Simulation summary

C3N3NbTi5 (space group Cm), [100] axis strained by -2.4%, remaining dimensions unchanged; GFN1-xTB (tight binding); strain energy per atom: 6.830 meV/atom; σ (uniaxial, tension positive): -10.77 GPa
HfPtS2Se2 (space group Pm), [010]–[100] shear strain: +4.5%; PET-OMAD-S+D3(BJ) (machine-learned potential); strain energy per atom: 3.117 meV/atom; shear stress: 1.081 GPa
delta-MoN (space group P63mc), +2% uniaxial strain along [0001]; PBE (remark: doubtful); strain energy per atom: 7.193 meV/atom
S3Zr (space group P21/m), -1% biaxial strain parallel to (001); r²SCAN+D3(BJ); strain energy per atom: 1.990 meV/atom; mean in-plane normal stress in the tension-positive convention: -1.551 GPa
Al2Ge2KO8Rb (space group P3), +3% biaxial strain parallel to (0001); SevenNet-0 (machine-learned potential); strain energy per atom: 9.496 meV/atom; mean in-plane normal stress in the tension-positive convention: 3.011 GPa
AlGaO6Sc2 (space group P-6m2), -1.6% uniaxial strain parallel to [0001]; SevenNet-l3i5 (machine-learned potential); strain energy per atom: 1.584 meV/atom; σ (uniaxial, tension positive): -2.864 GPa
Br3Li6N (space group I4/m), -3% uniaxial strain parallel to [100]; PBE; strain energy per atom: 1.758 meV/atom; σ (uniaxial, tension positive): -0.946 GPa
CdLi2O4Si (space group C2221), [001] axis strained by +1.5%, remaining dimensions unchanged; MACE-MPA-0 (machine-learned potential); strain energy per atom: 1.088 meV/atom; σ (uniaxial, tension positive): 1.872 GPa
Cu2CdSnO4 (space group C2/m), -3.6% biaxial strain in the (100) plane; PBEsol; strain energy per atom: 21.45 meV/atom; mean in-plane normal stress in the tension-positive convention: -6.981 GPa
AgCuSe (space group P4/nmm), +1.5% uniaxial strain along [110], other dimensions held; PBEsol; strain energy per atom: 1.037 meV/atom; σ (uniaxial, tension positive): 1.420 GPa
HLiS (space group Pmc21), -2% uniaxial strain parallel to [010]; PBE+D3(BJ); strain energy per atom: 1.062 meV/atom; σ (uniaxial, tension positive): -1.017 GPa
GeO4Si (space group I-4), -1.5% biaxial strain parallel to (110); PBE; strain energy per atom: 1.840 meV/atom; mean in-plane normal stress in the tension-positive convention: -1.074 GPa
Al2O6ScY (space group P-3m1), +1.2% biaxial strain parallel to (10-10); PBEsol; strain energy per atom: 2.808 meV/atom; mean in-plane normal stress in the tension-positive convention: 3.530 GPa
C, freestanding sheet, +2.4% equibiaxial in-plane strain; LDA; strain energy per atom: 37.08 meV/atom; mean in-plane 2D stress (positive = tensile): 8.817 N/m
Hf3ZrO8 (space group I-42m), -1.2% biaxial strain in the (100) plane; PBE; strain energy per atom: 4.465 meV/atom; mean in-plane normal stress in the tension-positive convention: -5.034 GPa
tetragonal Cl6K2Sn (space group P4/mnc), -3% uniaxial strain parallel to [001]; PBE; strain energy per atom: 0.987 meV/atom; σ (uniaxial, tension positive): -0.317 GPa